Calculated properties

the reaction Hf(N(CH3)2)(NH3)* → Hf(NH3)* + N(CH3)2* on Hf/N-terminated HfN(100) | rev-vdW-DF2 (remark: the program warned about an electronic state) | transition-state Hf–N bond length for the bond being broken: 3.31 Å | imaginary frequency of the transition state (magnitude, rigid slab): 121 cm-1 | net charge on the adsorbate at the saddle point (Bader partitioning): -0.26 e | ZPE correction to Ea,fwd: -0.03 eV